r2SCAN+rVV10 gives SiMe3(NMe2) adsorbed on bare monoclinic WO3(001) (associative (non-dissociative) adsorption at 0.92 nm⁻²) (remark: not checked against measurements) a ΔE_ads (negative means binding) of -0.96 eV.

DFT-PBEsol gives zincblende Zn0.67Mg0.33O with 12.5% Ga and 6.25% charge-compensating vacancies on the cation sublattice (cell and ions relaxed to zero stress, single Zn23Mg16Ga6O48 SQS cell) (remark: not checked against measurements) a total energy difference with respect to the wurtzite phase of 37.8 meV per formula unit.

optB88-vdW//rev-vdW-DF2 predicts that Rh(111): NHNH* → 2 NH* (remark: not checked against measurements) has a ΔEr (each adsorbed species calculated separately) of -1.72 eV.

LAK on r2SCAN geometries gives a Ga atom (bonded to 5 O; to 4 O without the defect; 2.63 Å from the defect) at interstitial H (charge +1; as a hydroxyl; nearest metals Ga at 2.6 Å, Zn at 2.7 Å, In at 2.7 Å, In at 3.0 Å and In at 3.0 Å) in a-InGaZnO4 (cooling rate 270 K/ps) (remark: such values missed their lab check; a learned potential made the glass; includes a lasting rearrangement of the glass) a nuclear quadrupole coupling constant C_Q of ⁷¹Ga of 7.5 MHz.

DFT-r2SCAN predicts that O-vacancy defect near the interface of an amorphous HfO2 film on amorphous Al2O3 (3.0 Å deep in the a-HfO2 layer measured from interface 2, bonded to 2 Hf) (remark: one site in one model; shallow levels aren't counted; a lower structure may be missing) has a stable defect charge at EF − EV = 0, with EV that of a-HfO2 of 2 e and a q(EF = E_CBM), a-HfO2 of 0.00 e.

harmonic transition-state theory on RPBE//rev-vdW-DF2 predicts that the reaction Ta(NH)I4* → TaNI4* + H* on N-terminated ε-TaN(10-11) (remark: only an estimate, as no saddle converged; further bonds break past the saddle) has a log10(kf/s⁻¹) at 200 °C of 6.7, a log10(kf/s⁻¹) at 300 °C of 7.8, a log10(kf/s⁻¹) at 400 °C of 8.7 and a log10 of the reverse rate constant in s⁻¹ at 300 °C, per site at unit coverages of -0.7.

DFT-r2SCAN gives an O vacancy near the interface of GeO2 on Ge(001) (0.1 Å into the amorphous GeO2 from interface 2, at a site bonded to 2 Ge, Fermi level at the VBM of Ge, against O2 molecules) (remark: one site in one model; not checked against measurements) a defect formation energy E_f for q = 0 of 2.80 eV, a defect formation energy E_f for q = -1 of 4.34 eV and a defect formation energy E_f for q = -2 of 4.73 eV.

DFT-HSE06 gives HfO2 (polar orthorhombic Pca2₁) doped with Lu on 12.5% of the cation sublattice and charge-balanced by vacancies on 3.12% of O sites (cell and ions relaxed to zero stress, single Hf28Lu4O62 SQS cell) (remark: not checked against measurements) a theoretical energy band gap (counting any defect levels) of 5.44 eV.

DFT-r2SCAN predicts that an O atom (bonded to 2 Ga and 1 Zn at 1.83 to 1.95 Å) in amorphous multicomponent oxide with In, Ga and Zn cations in a mole ratio of 1:3:2 (defect-free, melt-quenched sample 3) (remark: such values missed their lab check; a learned potential made the glass) has a C_Q(¹⁷O) of 5.21 MHz and an EFG asymmetry parameter η of 0.41.

HSE06 ΔSCF on r2SCAN+rVV10 geometries predicts that an Al atom (bonded to 2 C and Cl, and to O of the surface) of intact adsorbed AlMe2Cl on α-cristobalite SiO2(101) with 4.9 Si-CH3 per nm² (coverage 0.61 per nm²) (remark: not checked against measurements) has an Al 2p3/2 core-level shift with respect to Al bound to 2 C and Cl in gaseous dimethylaluminum chloride of -2.05 eV.

HSE06 ΔSCF gives an O atom (bonded to 2 Si at 1.63 Å with an angle of 135°; 4.8 Å from the defect's centre; 4.0 Å into the amorphous SiO2 from the interface) at an O vacancy (charge 0; 3.5 Å into the amorphous SiO2 from the interface) in a stack of amorphous SiO2 with a monoclinic HfO2(001) overlayer (remark: atoms' shifts narrowly missed their lab check; one small model of the interface) an EB(O 1s, with defect) − EB(O 1s, same atom without defect) of -0.06 eV.

scalar-relativistic r2SCAN predicts that an isolated pair of neutral C and P atoms (lowest electronic state found, spin-unrestricted) has a number of spin-up minus spin-down electrons with the atoms 0.3 Å apart of 1, a number of spin-up minus spin-down electrons with the atoms 0.35 Å apart of 1, a number of spin-up minus spin-down electrons with the atoms 0.4 Å apart of 1, a number of spin-up minus spin-down electrons with the atoms 0.45 Å apart of 1, a number of spin-up minus spin-down electrons with the atoms 0.5 Å apart of 1 and a number of spin-up minus spin-down electrons with the atoms 0.6 Å apart of 1.

r2SCAN+rVV10 predicts that HfO2 + 3.12 at.% Be (cation basis), orthorhombic Pbca, antipolar, with 1.56% of O sites empty to balance the dopant charge (cell and ions relaxed to zero stress, single Hf31BeO63 SQS cell) (remark: not checked against measurements) has a theoretical energy band gap (counting any defect levels) of 4.16 eV.

PBE0-D3(BJ) gives the gas-phase reaction SiMe3(GeH3) → SiMe3 + GeH3 a Si-L bond length in the reactant (L = leaving ligand, bound through Ge) of 2.378 Å, a total Wiberg-Mayer bond order to the dissociating ligand of 0.93, a relaxed bond stiffness (inverse compliance) of the bond being cleaved of 158 N/m, a total Bader charge of the departing ligand in the reactant complex of -0.40 e and an electronic bond dissociation energy without fragment relaxation of 319 kJ mol⁻¹.

r2SCAN + a Boltzmann size-effect model predicts that orthorhombic Cu3Al (space group Pmmn) (upper face (010), I parallel to the (010) plane and ⊥ [100], single grain, diffuse surfaces (p = 0), lattice parameters with a less than b) (remark: not checked against measurements; its bulk resistivity comes from a calculation that missed its lab check) has a square-wire resistivity at 295 K and 5 nm linewidth of 21.5 μΩ-cm, a square-wire resistivity at 295 K and 10 nm linewidth of 13.7 μΩ-cm and a square-wire resistivity at 295 K and 20 nm linewidth of 9.46 μΩ-cm.

DFT-HSE06 predicts that a B substitutional on Ga in GaP has a nearest-neighbour B–P distance, charge state 0 of 2.08 Å and a displacement of B from the lattice site in charge state 0 of 0.03 Å.

RPBE on r2SCAN+rVV10 geometries predicts that single Sc adatom on freestanding single-layer h-BN with an N-centred tetravacancy (central N and its three neighbours removed) (remark: not checked against measurements; leaving the opening costs more) has a through-plane migration barrier across the sheet from the landing site of 0.05 eV.

ωB97M-V/SMD//B3LYP-D4 gives the intermediate in the aqueous cleavage of the B-O bond of B(OH)2-OPO(OH)2 (a cluster model of borophosphosilicate glass) by HF with H3O⁺ (3 further explicit waters, etchant at 1 mol/L, its parts already together, associative path; at this point: adduct) a B-O Wiberg bond order (bond to the leaving group) of 0.69, a partial charge on the central B from IAO population analysis of 0.97 e, a partial charge on the leaving oxygen from intrinsic atomic orbital analysis of -0.86 e and a B–F Wiberg index for the newly created bond of 0.73.

r2SCAN-D4//ωB97X-D3(BJ) predicts that the gas-phase dissociative electron attachment e⁻ + Zr(iPr)Cl3 → Zr(iPr)Cl2⁻ (rearranged) + Cl (remark: not checked against measurements; a ground state's spin is unsure) has a thermochemical threshold Eth(0 K) of 4.23 eV.

B2GP-PLYP-D3(BJ)//ωB97X-D3(BJ) gives the gas-phase dissociative electron attachment e⁻ + Ge2H4 → GeH2⁻ + GeH2 (parent molecule: digermene) (remark: not checked against measurements) a thermochemical threshold Eth(0 K) of 0.91 eV.

DFT-r2SCAN predicts that wurtzite AlN co-doped with Mg (16.7% of cation sites) and Ti (16.7% of cation sites) (zero stress, one Al32Mg8Ti8N48 SQS supercell, coherent switching path through the planar layered-hexagonal structure) (remark: the same calculation in r2SCAN+rVV10 missed its lab check; real films switch at far lower fields) has an intrinsic coercive field from the maximum slope of the switching path, forward of 16.6 MV/cm and an intrinsic coercive field for backward switching, from the steepest slope of the energy path of 15.9 MV/cm.

rev-vdW-DF2 gives interstitial hydrogen just below the aluminum-terminated (001) surface of θ-phase CuAl2 (weakest-bound H at 9.6 atoms/nm² (7/cell), most stable site at 2.15–5 Å depth, others still adsorbed) a magnitude of the largest host-atom displacement from all H in the simulation cell of 0.68 Å and a H-induced host strain energy (supercell total for all H atoms) of 1.30 eV.

PBEsol on HSE06 geometries predicts that interstitial H (charge -1; 4.0 Å into the amorphous SiO2 from the interface at the N face (000-1) of GaN; nearest its centre are H at 0.0 Å, Ga at 1.5 Å and O at 2.6 Å) in a stack of SiO2/GaN system (polar GaN orientations) (remark: atoms' shifts narrowly missed their lab check; one small model of the interface; atoms move off their sites) has an initial-state contribution to the defect-induced Si 2p binding-energy shift ΔEB of an individual atom 3.5 Å from the defect center (algebraically higher of 2 distinct shifts at that distance) of -0.17 eV, a defect-induced chemical shift of the oxygen 1s binding energy (initial state, one atom, lower-valued of 2 environments at 3.6 Å from the defect centre) of -0.28 eV, an initial-state contribution to the defect-induced O 1s binding-energy shift ΔEB of an individual atom 3.6 Å from the defect center (algebraically higher of 2 distinct shifts at that distance) of -0.13 eV and a defect-induced initial-state ΔEB(Si 2p) for one atom at a distance of 3.6 Å from the defect center of -0.19 eV.

PBE0-D3(BJ)/SMD//B3LYP-D4 predicts that the reaction of HCl with the hafnium silicate model compound HfF3-OSi(OH)3 to break the Hf–O bond under aqueous conditions (microsolvated by 3 additional H2O, c(preassociated etchant) = 1 mol/L, entering ligand first adds to the metal center) (remark: this method missed its lab check; the change with temperature is unreliable; the metal has fewer neighbors than in many solids, so may react far more easily than its film; the metal may hold too few waters; ωB97M-V's barriers on metals are below measured ones; forms with a further bridge, which can be much lower, were left out) has a log10(k_Eyring/s⁻¹) per bond at 80 °C with 1 mol/L pre-associated etchant of 7.9.

r2SCAN ΔSCF gives a Zn atom (neighbours O at 1.93, 2.00 and 2.04 Å; H at 1.67 Å; nearest metal Zn at 2.66 Å; 1.67 Å from the defect) at an O vacancy holding one H (charge +1; as H on metal; the missing O was bonded to 2 In and 2 Zn; nearest metals Zn at 1.9 Å, In at 2.1 Å, In at 2.9 Å, Zn at 3.1 Å and Ga at 3.1 Å) in amorphous multicomponent oxide with In, Ga and Zn cations in a mole ratio of 3:1:2 (remark: not checked against measurements; a learned potential made the glass; without the cell's charged background, about 0.2 eV higher per unit of positive charge) a ΔEB(Zn 2p) with respect to the pristine-film Zn average of 0.20 eV.

DFT-HSE06 predicts that Pt at a substitutional site in cubic C (space group Fd-3m) has a nearest-neighbour Pt–C distance, charge state +2 of 1.84 Å, a displacement of Pt from the lattice site in charge state +2 of 0.02 Å, a nearest-neighbour Pt–C distance, charge state +1 of 1.85 Å, a displacement of Pt from the lattice site in charge state +1 of 0.09 Å, a nearest-neighbour Pt–C distance, charge state 0 of 1.83 Å and a displacement of Pt from the lattice site in charge state 0 of 0.22 Å.

RPBE predicts that a Ga DB backed by three N atoms near the GaN(1-100)/Si3N4 interface (0.7 Å into the GaN from interface 1, total charge 0, reaction: Ga• + H2 → Ga-H + H) (remark: one path at one site in one model; not checked against measurements) has an EIS relative to neutral DB + H2(g) of 1.00 eV and a reaction energy from isolated reactants to isolated products of 1.90 eV.

DFT (LDA) gives B-substituted Al0.75Sc0.25N in the layered hexagonal phase, kept flat, with B at 2.08% cation-site occupancy (cell and ions relaxed to zero stress, single Al35Sc12BN48 SQS cell) (remark: not checked against measurements) an a-axis length of 3.354 Å and a unit-cell edge c of 4.227 Å.

LAK gives C14 WBe2 (space group P6_3/mmc) (DFT-r2SCAN optimised crystal structure) an average carrier speed at the Fermi level of 4.66 ×10⁵ m/s.

rev-vdW-DF2 predicts that substrate-free 1L 2H-WS2 containing an intralayer Si interstitial (remark: the same atoms are lower as another defect; not checked against measurements) has a binding energy of the free neutral atom to the sheet (positive if bound) of -0.52 eV.

r2SCAN+rVV10 predicts that gallium-doped wurtzite Al0.83Sc0.17N (50% of cation sites) (cell and ions relaxed to zero stress, single Ga24Al16Sc8N48 SQS cell) (remark: the same calculation in HSE06 missed its lab check) has a theoretical energy band gap (counting any defect levels) of 3.38 eV.

transition-state theory on r2SCAN+rVV10 gives a single Cu adatom at a close-packed step, with Ni in every second site of its edge, of Cu(100) (remark: this method missed its lab check on barriers; the added element's arrangement is assumed; the prefactor is assumed, and may be tenfold off) a kex,down per path (T = 25 °C) of 40 s⁻¹, a kex,down per path (T = 100 °C) of 6400 s⁻¹, a kex,down per path (T = 250 °C) of 2.1e+06 s⁻¹ and a kex,down per path (T = 400 °C) of 5.2e+07 s⁻¹.